Simulation summary

fragmentation pathway [GaHF]⁺ → GaF + [H]⁺ (gas phase) by ωB97M-V//ωB97X-D3(BJ) (remark: not checked against measurements) => dissociation energy at 0 K 6.33 eV
gas-phase reaction AlOCl⁻ → AlCl + O⁻ by ωB97M-V//ωB97X-D3(BJ) (remark: not checked against measurements) => dissociation energy at 0 K 4.32 eV
H atom loss from gas-phase TeHCl⁻ to give TeCl⁻ by ωB97M-V//ωB97X-D3(BJ) (remark: not checked against measurements) => dissociation energy at 0 K 1.95 eV
gas-phase dissociation ZrCpCl⁺ → ZrCp⁺ + Cl by ωB97M-V//ωB97X-D3(BJ) (remark: not checked against measurements) => dissociation energy at 0 K 4.77 eV
gas-phase dissociation ScCl2(OEt)⁺ → ScCl2⁺ + OEt by ωB97M-V//ωB97X-D3(BJ) (remark: not checked against measurements; a structure keeps a stray imaginary mode) => dissociation energy at 0 K 2.29 eV
gas-phase fragmentation of the Li(O2CH)⁻ anion to Li⁻ + O2CH by ωB97M-V//ωB97X-D3(BJ) (remark: not checked against measurements; more diffuse functions might bind the anion more) => dissociation energy at 0 K 4.96 eV
Mo(PF3)3⁺ + PF3 dissociation channel of isolated Mo(PF3)4⁺ by ωB97M-V//ωB97X-D3(BJ) (remark: not checked against measurements) => dissociation energy at 0 K 1.33 eV
gas-phase dissociation SiMe2I2⁺ (rearranged) → SiMe2I + I⁺ by ωB97M-V//ωB97X-D3(BJ) (remark: not checked against measurements) => dissociation energy at 0 K 4.80 eV
gas-phase dissociation Ta(NtBu)(OH)⁺ → Ta(OH)⁺ + NtBu by ωB97M-V//ωB97X-D3(BJ) (remark: not checked against measurements; a ground state's spin is unsure) => dissociation energy at 0 K 6.20 eV
gas-phase dissociation of the loosely bound HfF2(NH3)⁻ complex into HfF2⁻ and NH3 by ωB97M-V//ωB97X-D3(BJ) (remark: not checked against measurements) => dissociation energy at 0 K 0.23 eV
gas-phase dissociation SiCl(NMe2)2⁺ → Si(NMe2)2 + Cl⁺ by ωB97M-V//ωB97X-D3(BJ) (remark: not checked against measurements) => dissociation energy at 0 K 10.12 eV
Cl atom loss from gas-phase MoO2Cl(OH)⁻ to give MoO2(OH)⁻ by ωB97M-V//ωB97X-D3(BJ) (remark: not checked against measurements) => dissociation energy at 0 K 4.43 eV